Computed values

Task: estimate the rev-vdW-DF2 result for an ordered monolayer of the phosphonic acid C2H7O3P (R-PO(OH)2 → RPO3H* + ½ H2, R = ethyl) on unmodified molybdenum (110) (3.58 × 10¹⁴ molecules/cm², 1 per cell) (remark: not checked against measurements).
Answer: grafting energy per molecule from the vapour onto the ungrafted surface (favourable when negative) -2.79 eV, reaction energy per unit area relative to the uncoated surface and gas-phase molecules (negative = favorable) -10.0 eV/nm² and work function of the surface without the monolayer 4.85 eV

Q: What does rev-vdW-DF2 give for an ordered monolayer of the carboxylic acid C7H6O2 (R-COOH → RCOO* + H*, R = phenyl, H* on a surface anion) on bare monoclinic HfO2(-111) (2.29 molecules per nm², 1 per cell) (remark: not checked against measurements)?
A: The grafting energy per molecule from the vapour onto the ungrafted surface (favourable when negative) is -2.73 eV and the reaction energy per unit area relative to the uncoated surface and gas-phase molecules (negative = favorable) is -6.3 eV/nm².

Task: estimate the rev-vdW-DF2 result for an ordered monolayer of the thiol C12H10S (R-SH → RS* + H*, R = biphenyl-4-yl, H* on a surface anion) on anatase-type TiO₂ with a clean exposed (101) plane (2.58 × 10¹⁴ molecules/cm², 1 per cell) (remark: not checked against measurements).
Answer: grafting energy per molecule from the vapour onto the ungrafted surface (favourable when negative) -1.33 eV and reaction energy per unit area relative to the uncoated surface and gas-phase molecules (negative = favorable) -3.4 eV/nm²

Task: estimate the BEEF-vdW on rev-vdW-DF2 geometries result for an ordered monolayer of the thiol C18H38S (R-SH → RS* + ½ H2, R = octadecyl) on bare Cu(100) (3.94 molecules per nm², 1 per cell) (remark: not checked against measurements; without the metal adatoms that real thiolates bind).
Answer: grafting energy per molecule from the vapour onto the ungrafted surface (favourable when negative) -2.13 eV

Task: estimate the optB88-vdW on rev-vdW-DF2 geometries result for an ordered monolayer of the phosphonic acid C6H2F5O3P (R-PO(OH)2 → RPO3H* + H*, R = pentafluorophenyl, H* on a surface anion) on clean Cu₂O(111) (3.23 × 10¹⁴ molecules/cm², 2 per cell) (remark: not checked against measurements; a non-stoichiometric surface may be more stable; includes a rearrangement of the surface).
Answer: grafting energy per molecule from the vapour onto the ungrafted surface (favourable when negative) -3.01 eV

Task: estimate the BEEF-vdW on rev-vdW-DF2 geometries result for an ordered monolayer of the thiol C11H25NS (R-SH → RS* + H*, R = 11-aminoundecyl, H* on a surface anion) on pristine α-Al₂O₃(0001) (3.41 × 10¹⁴ molecules/cm², 2 per cell) (remark: not checked against measurements).
Answer: grafting energy per molecule from the vapour onto the ungrafted surface (favourable when negative) -1.98 eV

Q: What does BEEF-vdW on rev-vdW-DF2 geometries give for an ordered monolayer of the phosphonic acid C12H27O3P (R-PO(OH)2 → RPO3H* + ½ H2, R = dodecyl) on clean TiN(100) (3.2 × 10¹⁴ molecules/cm², 2 per cell) (remark: not checked against measurements)?
A: The grafting energy per molecule from the vapour onto the ungrafted surface (favourable when negative) is -3.37 eV and the work function of the surface without the monolayer is 3.14 eV.

Q: What does rev-vdW-DF2 give for an ordered monolayer of the thiol C4H10S (R-SH → RS* + ½ H2, R = butyl) on unmodified tungsten (110) (4.04 × 10¹⁴ molecules/cm², 2 per cell) (remark: not checked against measurements)?
A: The grafting energy per molecule from the vapour onto the ungrafted surface (favourable when negative) is -2.67 eV, the reaction energy per unit area relative to the uncoated surface and gas-phase molecules (negative = favorable) is -10.8 eV/nm² and the work function of the surface without the monolayer is 5.10 eV.